Computed values

Within r²SCAN, the (100) surface of CaNi4Sb2 (space group P42/mnm) (3.8 Å film) is found to have a density of states within about 0.2 eV of the Fermi energy of 1.225 states/eV per atom.
The (0001) surface plane of hexagonal gadolinia (space group P-3m1, no. 164) (17.5 Å film) was studied in r²SCAN, where its valence band maximum below the vacuum level equals 6.15 eV.
Within HSE06, the (001) surface plane of orthorhombic HgCdTe2 (space group Pnma, no. 62) (6.0 Å film) is found to have a valence band maximum below the vacuum level of 4.99 eV.
monoclinic Al3Pt2Sr2 (space group C2/m, no. 12) was studied in r²SCAN+SOC, where its volume equals 22.2 Å^3/atom.
The (11-20) surface of CoCu2Al3 (space group P3m1) (6.8 Å film) was studied in r²SCAN+rVV10 (remark: doubtful: it includes the strain energy of another functional's geometry), where its surface energy σ equals 1.67 J m-2.
Within PBEsol, a vanadium-on-Mo substitution in tetragonal Mo2TlNdO8 (space group P4/nnc, no. 126) (1 in 4) (remark: doubtful) is found to have a substitutional energy of -0.07 eV.
A Mo-on-W substitution in tetragonal Cr2WNb (space group P4/mmm, no. 123) (1 in 8) was studied in r²SCAN+SOC, where its density of states within about 0.4 eV of the Fermi energy equals 0.618 states/eV per atom.
tetragonal SnAuCu (space group I4/mmm, no. 139) was studied in r²SCAN+SOC, where its density of states within about 0.2 eV of the Fermi energy equals 0.286 states/eV per atom.